Relaxed structures from a DFT study of Al on Ge's site next to Si on Ge's site in GeO2 (P3121)

They can include metastable forms, forms that only their symmetry keeps from distorting, and reference structures, such as a clean host or a free molecule. Many lattices were held, and may come from another functional. Learned potentials proposed many of the starting structures, and made any amorphous part.

A supercell with the defect (1 Al, 40 Ge, 84 O and 1 Si atoms, charge +1, net moment 2 μB), relaxed in HSE06:
126
Lattice="-2.4936 4.3191 -11.3491 12.4682 -4.3191 0 -9.9746 -8.6383 0" pbc="T T T"
Ge 1.365 -6.267 -11.347
Ge 1.34 2.373 -11.329
O -9.249 -4.724 -10.835
O -4.25 -4.725 -10.823
O 0.746 -4.73 -10.834
O -6.719 -0.399 -10.834
O -1.732 -0.402 -10.827
O 3.243 -0.406 -10.838
O 8.303 -0.455 -10.695
O -3.808 -7.379 -10.059
O 1.206 -7.345 -9.982
O -6.259 -3.006 -9.977
O -1.269 -3.009 -9.98
O 3.738 -2.999 -9.974
O 1.226 1.296 -9.976
O -3.639 1.335 -9.948
Ge -0.242 -4.306 -9.462
Ge 4.745 -4.318 -9.468
Ge 2.255 -0.009 -9.459
Ge -10.214 -4.303 -9.443
Ge -5.241 -4.306 -9.446
Ge -2.7 -0.012 -9.421
Ge 7.135 0.048 -9.339
O 3.717 -5.62 -8.95
O -1.24 2.991 -8.973
O -6.259 -5.62 -8.94
O -1.267 -5.616 -8.945
O -3.745 -1.308 -8.934
O 1.231 -1.308 -8.934
O 6.193 -1.314 -8.899
O -1.715 -8.201 -8.094
O -9.227 -3.897 -8.074
O -4.235 -3.911 -8.081
O 0.74 -3.906 -8.081
O 5.744 -3.928 -8.089
O -1.695 0.387 -8.055
O 3.257 0.408 -8.094
Ge -6.114 -6.69 -7.57
Ge 3.873 -6.675 -7.572
Ge -1.1 -6.646 -7.555
Ge -3.617 -2.372 -7.56
Ge 1.366 -2.371 -7.559
Ge -1.105 1.948 -7.573
Ge 6.351 -2.408 -7.529
O -4.454 -6.923 -7.085
O -6.952 -2.601 -7.07
O 0.537 1.733 -7.052
O 0.533 -6.917 -7.05
O -1.974 -2.598 -7.044
O 3.006 -2.618 -7.041
O 8.004 -2.596 -7.045
O 0.525 -10.327 -6.221
O -6.944 -6.068 -6.17
O -1.977 -6.026 -6.19
O 3.029 -6.028 -6.191
O -4.468 -1.715 -6.19
O 0.524 -1.716 -6.178
O 5.496 -1.743 -6.169
Ge -8.594 -6.279 -5.664
Ge -3.626 -6.265 -5.691
Ge 1.392 -6.273 -5.672
Ge 6.356 -6.273 -5.686
Ge 3.851 -1.976 -5.661
Ge -1.126 -1.933 -5.678
Ge 8.867 -1.93 -5.681
O -1.74 -9.031 -5.178
O -4.262 -4.734 -5.179
O 0.763 -4.735 -5.165
O 5.727 -4.734 -5.173
O 3.27 -9.059 -5.14
O -1.725 -0.395 -5.134
O 3.239 -0.434 -5.147
O -8.757 -7.362 -4.298
O -3.76 -7.326 -4.317
O 1.242 -7.34 -4.305
O -6.276 -3.02 -4.318
O -1.255 -3.001 -4.304
O 3.704 -3.029 -4.278
O 8.732 -2.979 -4.298
Ge -2.729 -8.626 -3.8
Ge 2.266 -8.64 -3.78
Ge -5.254 -4.327 -3.804
Ge -0.234 -4.308 -3.808
Ge 4.735 -4.348 -3.797
Ge 9.724 -4.306 -3.781
Ge 2.283 0.018 -3.771
O 1.232 -9.944 -3.272
O -6.269 -5.631 -3.268
O 3.713 -5.646 -3.267
O 8.661 -5.591 -3.299
O 6.212 -1.291 -3.296
O -1.247 -5.587 -3.238
O 1.314 -1.323 -3.185
O 0.807 -3.811 -2.485
O -6.71 -8.222 -2.397
O -1.738 -8.213 -2.424
O 3.241 -8.241 -2.392
O -4.266 -3.9 -2.433
O 5.709 -3.908 -2.419
O 10.69 -3.904 -2.375
Si 1.422 -2.413 -2.013
Ge 1.366 -10.999 -1.899
Ge -6.104 -6.675 -1.883
Ge -1.118 -6.682 -1.888
Ge 3.866 -6.701 -1.886
Ge -3.657 -2.352 -1.942
Ge 6.327 -2.363 -1.933
O 2.997 -11.26 -1.36
O -4.461 -6.904 -1.376
O 0.528 -6.902 -1.381
O 5.511 -6.925 -1.377
O 7.964 -2.579 -1.397
O -2.022 -2.522 -1.418
O 2.818 -2.599 -1.262
O 0.444 -1.741 -0.79
O 5.431 -1.709 -0.587
O 0.506 -10.379 -0.51
O -6.968 -6.037 -0.511
O -1.967 -6.032 -0.512
O 3.021 -6.031 -0.516
O 7.999 -6.017 -0.535
Ge -1.151 -10.559 -0.04
Ge -3.61 -6.259 0.001
Ge 1.378 -6.26 0.001
Ge 6.359 -6.262 -0.007
Al -1.174 -2.092 -0.027
